HSE06 on r²SCAN geometries run on InGaZnO₄ in the amorphous phase, O atom (neighbours Ga at 1.88 Å (which has 4 O), Ga at 1.90 Å (4 O), In at 2.12 Å (5 O); 2.72 Å from the defect) at an O vacancy (charge +1; the missing O was bonded to 2 In and 2 Ga; nearest metals In at 2.0 Å, Ga at 2.1 Å, Ga at 2.3 Å, In at 2.6 Å and Zn at 2.9 Å) (remark: a learned potential made the glass; it may ionize in a larger cell; this form is never the stable one in HSE06) finished: atomic s spin population ρs in the PAW sphere = 0.015 electrons, p-projected spin density integrated over the atomic PAW sphere = 0.065 electrons